First-principles data

At the PET-OMAD-S (machine-learned potential) level, a neutral Mg vacancy (next to 8 Cu and 4 Mg) in Mg3Cu5 (space group C222) (32-atom cell, Mg-rich) shows a defect formation enthalpy ΔHf of 0.77 eV.
At the DFT (LDA) level, a neutral N interstitial in V2NbN3 (space group P-6m2) (24-atom cell, from the pure elements) (remark: doubtful: it includes the strain energy of another functional's geometry) shows a defect formation enthalpy ΔHf of 3.23 eV.